[DFT (r2SCAN)] Eu₆SeO₁₂ (space group R3̄, No. 148): nearest neighbours (Se–O) = 1.84 Å, nearest neighbours (Eu–O) = 2.20 Å
[DFT (r2SCAN)] NaMoSbO₅ (space group P2₁/c, No. 14): hole mass (along c) = 4.2 m_e, hole mass (along b) = 6.6 m_e, hole mass (normal to the bc plane) = 17 m_e
[r2SCAN+rVV10] Ca₂PdSb₂ (space group C2/m, No. 12): resistivity times mean free path along worst axis = 56.1 ×10⁻¹⁶ Ω m²
[DFT (r2SCAN)] Ga₂Sn₂S₅ (space group Pna2₁, No. 33): elastic constant (C44) = 25.9 GPa, elastic constant (C55) = 12.6 GPa, elastic constant (C66) = 10.8 GPa
[DFT (r2SCAN)] full-Heusler YPd₂Pb: wavelength (dip in reflectance) = 460 nm, reflectance (dip in reflectance) = 26 %
[DFT (r2SCAN)] Sr₂AgF₆ (space group P1̄, No. 2): volume = 16 Å³/atom
[r2SCAN shifted to the HSE06 gap] NaNb₃Te₄O₁₆ (space group P2₁/m, No. 11): refractive index at 589 nm (at 20° from a) = 2.19, refractive index at 589 nm (at 33° from c) = 2.28, refractive index at 589 nm (along b) = 2.39
[DFT (r2SCAN)] Pt₇InSi₂ (space group I4/mmm, No. 139): nearest neighbours (Pt–Si) = 2.42 Å, nearest neighbours (Pt–In) = 2.82 Å
[DFT (r2SCAN)] MgIn(BO₃)₂ (space group R3̄, No. 148): quadrupole coupling size (In) = 55.1 MHz, highest NQR line (In) = 9.18 MHz, field gradient Vzz (B) = 2.80 ×10²¹ V/m², field gradient's asymmetry (B) = 0.00, quadrupole coupling size (B) = 2.75 MHz, highest NQR line (B) = 1.38 MHz
[r2SCAN+rVV10] La₆PtBr₁₀ (space group P1̄, No. 2): mean Bader basin volume (La) = 23.8 Å³, mean Bader basin volume (Pt) = 40.1 Å³, mean Bader basin volume (Br) = 37.5 Å³
[r2SCAN+rVV10] TeSe2 (space group P21): electron density of states mass = 0.92 m_e, effective density of conduction states at 300 K = 2.2e+19 per cm³, distance to the next conduction band = 0.40 eV, hole mass = 0.36 m_e, hole density of states mass = 1.2 m_e, effective density of valence states at 300 K = 3.1e+19 per cm³
[DFT (r2SCAN)] rock-salt ErS: mean interband ε2 from 800 to 2500 nm = 2.0
[DFT (r2SCAN)] Pt₂Au (space group I4/mmm, No. 139): mean Bader charge (Pt) = -0.02 e, mean Bader charge (Au) = 0.04 e
[DFT (r2SCAN)] CdThMo₃O₁₂ (space group P6₃/m, No. 176): distance to the next valence band = 0.00 eV
[hybrid DFT (HSE06)] KNaS (space group Pnma): computed least direct gap = 3.62 eV, computed band gap with spin-orbit coupling = 3.61 eV
[DFT (r2SCAN)] Mn₂IrGa (space group P4/mmm, No. 123): sizes of spin moments (with spin-orbit coupling, Mn) = 3.65 μB